Q: What does r2SCAN give for monoclinic ScVO4 (scandium vanadate) (P2/c, #13)?
A: The ρ is 4.34 g cm⁻³, the energy relative to competing phases is 57 meV per atom and the E_coh is 6.43 eV per atom.
When ScVO4 (I41/amd) is measured, the density is 3600 kg/m³.